HSE06 gives a neutral Ti-on-Ge antisite defect in TiGeO4 [P21212] (24-atom cell, from the pure elements) an E_form of -4.7 eV.
PBEsol predicts that a neutral interstitial H atom in Zr2PtGa2 [P4/mbm] (30-atom cell, from the pure elements) has an E_form of -0.6 eV.